According to hybrid DFT (HSE06), interstitial O next to interstitial O in α-quartz SiO2 (P3221) (charge -1, spin 1/2, about C1 symmetry) has a total oxygen spin population of 1.00 electrons and a total silicon spin population of 0.00 electrons.

According to r2SCAN on HSE06 geometries, the V_Zn defect in ZnO (+1 charge state, S = 3/2, near-C3v symmetry) has a total oxygen spin population of 2.75 electrons and a total zinc spin population of 0.25 electrons.

At the hybrid DFT (HSE06) level, the Sb_Zr defect in monoclinic ZrO2 (P21/c, no. 14) (defect charge 0, electron spin 1/2, point symmetry ~C1) (remark: this charge is never the stable one) shows a total oxygen spin population of 0.61 electrons, a total antimony spin population of 0.34 electrons and a total zirconium spin population of 0.06 electrons.

According to PBEsol on HSE06 geometries, the V_Ti defect in rutile (TiO2) (defect charge -3, electron spin 1/2, point symmetry ~C1) (remark: this charge is never the stable one) has a total oxygen spin population of 1.09 electrons and a total titanium spin population of -0.09 electrons.